Simulation summary

When a C atom (in C3H7ClSi; bonded to 2 H, C and Si) of the adsorbed product of the step O-H* + O-Si(nPr)Cl2* → (O)2Si(nPr)Cl* + HCl (earlier: Si(nPr)Cl3 binds at O-H and loses Cl as HCl) on a-SiO2 (4.1 OH/nm²) (areal coverage of 0.69 per square nanometer) is calculated with r2SCAN+rVV10 (remark: one small patch, and a learned potential made the glass; the surface is metastable, as it has a lower form; the product may have lower forms), the bond length C-H is 1.10 Å, the bond length C-C is 1.54 Å, the bond length C-Si is 1.84 Å and the height above the adsorbate-free surface's top heavy atom is 2.1 Å.